Crystal & Symmetry & Theory & Remark & Result \\
\hline
Sn₂BaF₁₁ & Cmmm & r2SCAN & - & elastic tensor component C44 22.8 GPa; elastic tensor component C55 13.6 GPa; elastic tensor component C66 22.8 GPa \\
CdI3 & C2 & r2SCAN+rVV10 & - & elastic tensor component C44 8.7 GPa; elastic tensor component C55 6.2 GPa; elastic tensor component C66 5.4 GPa; elastic tensor component C15 8.5 GPa; elastic tensor component C25 -1.1 GPa; elastic tensor component C35 -0.7 GPa \\
SnLaSb₂ & C222₁ & r2SCAN+rVV10 & elastically unstable & elastic tensor component C44 -11.2 GPa; elastic tensor component C55 26.5 GPa; elastic tensor component C66 6.8 GPa \\
C12H23NO6 & P1 & r2SCAN+rVV10 & - & elastic tensor component C11 17.9 GPa; elastic tensor component C12 9.9 GPa; elastic tensor component C13 8.9 GPa; elastic tensor component C22 23.1 GPa; elastic tensor component C23 6.6 GPa; elastic tensor component C33 22.4 GPa \\
Sr2CuAu & P21/m & r2SCAN & - & elastic tensor component C11 54.0 GPa; elastic tensor component C12 26.1 GPa; elastic tensor component C13 22.3 GPa; elastic tensor component C22 64.5 GPa; elastic tensor component C23 26.2 GPa; elastic tensor component C33 58.2 GPa \\
Ga₆Fe₆Er & Immm & r2SCAN & - & elastic tensor component C44 51.1 GPa; elastic tensor component C55 78.3 GPa; elastic tensor component C66 57.2 GPa \\
Bi₂Y₃As & P3̄m1 & r2SCAN+rVV10 & - & elastic tensor component C11 117 GPa; elastic tensor component C12 34.4 GPa; elastic tensor component C13 48.7 GPa; elastic tensor component C33 108 GPa; elastic tensor component C44 57.6 GPa; elastic tensor component C14 18.4 GPa \\
Cu6TiNbSe8 & P-42m & r2SCAN & - & elastic tensor component C11 72.1 GPa; elastic tensor component C12 15.4 GPa; elastic tensor component C13 15.7 GPa; elastic tensor component C33 72.9 GPa; elastic tensor component C44 16.0 GPa; elastic tensor component C66 13.2 GPa \\
FeB4 & Immm & r2SCAN & - & elastic tensor component C11 553 GPa; elastic tensor component C12 141 GPa; elastic tensor component C13 120 GPa; elastic tensor component C22 486 GPa; elastic tensor component C23 48.8 GPa; elastic tensor component C33 989 GPa \\
BaRbPS₄ & Pnma & r2SCAN+rVV10 & - & elastic tensor component C11 32.5 GPa; elastic tensor component C12 7.5 GPa; elastic tensor component C13 24.2 GPa; elastic tensor component C22 60.6 GPa; elastic tensor component C23 13.8 GPa; elastic tensor component C33 38.7 GPa \\
CoFe₃ & Pmma & r2SCAN & - & elastic tensor component C44 69.1 GPa; elastic tensor component C55 131 GPa; elastic tensor component C66 129 GPa \\
Zn₂MoHf₂ & Cmmm & r2SCAN & - & elastic tensor component C11 203 GPa; elastic tensor component C12 112 GPa; elastic tensor component C13 117 GPa; elastic tensor component C22 177 GPa; elastic tensor component C23 81.3 GPa; elastic tensor component C33 178 GPa \\
GaSc₂P & Cmcm & r2SCAN & - & elastic tensor component C11 115 GPa; elastic tensor component C12 60.8 GPa; elastic tensor component C13 75.9 GPa; elastic tensor component C22 174 GPa; elastic tensor component C23 38.5 GPa; elastic tensor component C33 160 GPa \\
BaSi₆ & Cmcm & r2SCAN & - & elastic tensor component C44 52.0 GPa; elastic tensor component C55 65.4 GPa; elastic tensor component C66 47.2 GPa \\
WS₈Cl₆ & P1̄ & r2SCAN+rVV10 & - & elastic tensor component C45 -0.3 GPa; elastic tensor component C46 0.1 GPa; elastic tensor component C56 -0.2 GPa \\
Ga₂CuBa₈ & C2/m & r2SCAN & - & elastic tensor component C44 11.7 GPa; elastic tensor component C55 6.7 GPa; elastic tensor component C66 12.0 GPa; elastic tensor component C15 -1.1 GPa; elastic tensor component C25 0.3 GPa; elastic tensor component C35 -1.9 GPa \\